First-principles data

formula & space group & case & theory & remark & result \\
\hline
BaAg2GeSe3S & Cm & - & r2SCAN+rVV10 & - & calculated bandgap energy 0.49 eV \\
Rb₂ThO₃ & No. 12 & - & r²SCAN & - & minimum thorium–oxygen bond distance d_min 2.36 Å; minimum rubidium–oxygen bond distance d_min 2.75 Å \\
LaIr₂In₅ & No. 71 & - & r²SCAN & - & reflectivity at 450 nm 47 %; reflectivity at 550 nm 52 %; reflectivity at 633 nm 52 %; reflectivity at 650 nm 52 % \\
CaAuScS₃ & No. 63 & - & r2SCAN shifted to the HSE06 gap & - & long-wavelength refractive index 2.49; electronic dielectric constant 6.22; refractive index at a wavelength of 589 nm 2.66; double refraction at long wavelengths 0.327; 589 nm birefringence 0.399; photon energy at which the direct absorption coefficient reaches 1 μm⁻¹ 3.15 eV \\
Pd₄Zn₈In & No. 25 & - & r²SCAN & - & heat of formation -0.34 eV per atom \\
Zr₅In₃ & No. 65 & - & r²SCAN & - & V/N 22.3 A^3/atom \\
Ag₂CuGeSe₄ & No. 82 & - & r²SCAN & - & heat of formation -0.23 eV per atom \\
Heusler Rh₂HfAl & - & - & r²SCAN & - & average Bader volume of Rh 20.9 Å³; average Bader volume of Hf 12.1 Å³; average Bader volume of Al 7.6 Å³ \\
Ag3AuS2 & I4132 & - & r²SCAN & - & energy offset between the first and second valence bands 0.00 eV \\
WRu₃ & No. 25 & - & r²SCAN & - & modulus of rigidity (G) 175 GPa; Young's modulus E 447 GPa; Poisson's ratio 0.27; mass per unit volume 14.4 g/cc; bulk modulus −V(∂P/∂V) 331 GPa; universal anisotropy 0.05 \\
Y₂PdCuGa₄ & No. 38 & - & r²SCAN & - & second-order elastic constant C11 167 GPa; second-order elastic constant C12 86.7 GPa; second-order elastic constant C13 44.4 GPa; second-order elastic constant C22 181 GPa; second-order elastic constant C23 58.2 GPa; second-order elastic constant C33 186 GPa \\
Co₈FeS₈ & No. 225 & - & r²SCAN & - & logarithmic volume derivative of the magnetic moment 9.97; bulk modulus −V(∂P/∂V) 145 GPa \\
Sc₅Zr₃ & No. 65 & - & r²SCAN & - & heat of formation 0.07 eV per atom \\
Sc4GeSiC2 & P-6m2 & - & r²SCAN & metallic, and in good metals electrons carry most of the heat & ratio of bulk to shear moduli (K/G) 1.40; longitudinal wave velocity 7.50 km s⁻¹; v_t 4.54 km s⁻¹; average sound speed v_avg 5.02 km s⁻¹; Debye temperature 587 K; lower limit of lattice thermal conductivity 1.4 W/m-K \\
Sr₆Ir(CN₂)₂N₃ & No. 18 & - & r2SCAN shifted to the HSE06 gap & - & calculated onset–gap separation (E_onset − E_gap) 0.00 eV; photon energy at which the direct absorption coefficient reaches 10 μm⁻¹ 1.77 eV; α_dir(589 nm) 4.8 per μm; theoretical maximum power conversion efficiency of a 0.5 μm thick solar cell from direct absorption 28.1 % \\
TiAg₄ & No. 87 & - & r²SCAN & - & Ag–Ag nearest-neighbor distance 2.85 Å; minimum titanium–silver bond distance d_min 2.87 Å \\
Fe3Ir4Al8 & Pm-3m & - & r²SCAN & - & V/N 13.4 A^3/atom \\
Sr4Pt4Si & P42/n & - & r²SCAN & - & Fermi-level density of states 0.42 per eV per atom \\
LiAgPdCl₆ & No. 102 & - & r²SCAN & - & r2SCAN gap without SOC 0.47 eV \\
CaZnP₂O₇ & No. 14 & - & r²SCAN & - & energy above hull (E_hull) 0.0 meV/atom; E_coh 5.35 eV per atom; mass per unit volume 3.52 g/cc \\
Tl₂AgCuF₈ & No. 2 & - & r2SCAN+U & - & abs(C_Q) for Cu 84.8 MHz; highest ν_NQR(Cu) 42.7 MHz \\
SrLa3Ir & Imma & - & r²SCAN & - & Re ε_r at 633 nm wavelength -2.2; ε_2 at 633 nm 17 \\
Ba₂CrTaS₆ & No. 166 & - & r²SCAN & - & mass per unit volume 5.03 g/cc \\
C₁₉H₁₅NO₃S & No. 2 & - & HSE06 & - & calculated bandgap energy 2.43 eV \\
C₁₄H₁₈N₂O₄S & No. 2 & - & r2SCAN+rVV10 shifted to the HSE06 gap & - & photon energy at which the direct absorption coefficient reaches 1 μm⁻¹ 4.05 eV; calculated onset–gap separation (E_onset − E_gap) 0.06 eV; photon energy at which the direct absorption coefficient reaches 10 μm⁻¹ 4.12 eV; α_dir(589 nm) 0.00 per μm; theoretical maximum power conversion efficiency of a 0.5 μm thick solar cell from direct absorption 0.0 % \\
CsAu₃Si & No. 12 & - & r²SCAN & - & average Bader volume of Cs 36.6 Å³; average Bader volume of Au 27.8 Å³; average Bader volume of Si 13.5 Å³ \\
Sr₂CaAu & No. 62 & - & r²SCAN & - & V_zz at the Sr nucleus 2.71 ×10²¹ V/m²; electric field gradient asymmetry η at the strontium nucleus 0.64; abs(C_Q) for Sr 20.0 MHz; highest ν_NQR(Sr) 3.21 MHz; V_zz at the Ca nucleus -2.48 ×10²¹ V/m²; electric field gradient asymmetry η at the calcium nucleus 0.13 \\
Sr₂Pt₄ZnSb₃ & No. 115 & 121Sb Mössbauer spectroscopy & r²SCAN & - & average isomer shift relative to InSb 1.67 mm/s \\
Co₂RhPt₉ & No. 123 & - & r²SCAN & - & V/N 14.7 A^3/atom \\
Cs₃Bi₇Se₁₂ & No. 8 & - & r2SCAN shifted to the HSE06 gap + SOC & - & n(589 nm) at 3° from c 4.14; RI at 589 nm (along b) 4.57; index of refraction at 589 nm approximately perpendicular to the bc-plane 4.57 \\
CaPtAg & Imma & - & r²SCAN & - & reflectivity at 450 nm 55 %; reflectivity at 550 nm 48 %; reflectivity at 633 nm 58 %; reflectivity at 650 nm 60 % \\
La₃Ga₃Ge & No. 44 & - & r²SCAN & - & minimum gallium–germanium bond distance d_min 2.49 Å; Ga–Ga nearest-neighbor distance 2.52 Å; minimum lanthanum–gallium bond distance d_min 3.21 Å; minimum lanthanum–germanium bond distance d_min 3.23 Å \\